We ran optB88-vdW on trigonal PbHgS2 (P3m1, #156) and found that its formation energy per atom is -0.4 eV per atom.
When CuAu-I-type Ga2AsSb is calculated with DFT (PBEsol), the formation energy per atom is -0.2 eV per atom.
We ran DFT-LDA on monoclinic Ga4Sb3As (Cm, #8) and found that its formation energy per atom is -0.2 eV per atom.
We ran r2SCAN+D3(BJ) on 1T-SnS2 (remark: doubtful: it includes the strain energy of another functional's geometry) and found that its formation energy per atom is -0.6 eV per atom. When it is measured, the formation enthalpy is -167.4 kJ/mol (298 K).
We ran DFT (PBEsol) on orthorhombic AgCuSn8 (C222, #21) and found that its formation energy per atom is 0.0 eV per atom.
When rhombohedral NaLiNb2O6 (R3, #146) is calculated with DFT (PBE) (remark: doubtful: it includes the strain energy of another functional's geometry), the formation energy per atom is -2.5 eV per atom.
We ran r2SCAN meta-GGA on monoclinic Sr3Mg3N4 (P2/m, #10) and found that its formation energy per atom is -0.7 eV per atom.
When CoAg2 (P-3m1) is calculated with DFT (PBEsol) (remark: not the ground state), the formation energy per atom is 0.3 eV per atom.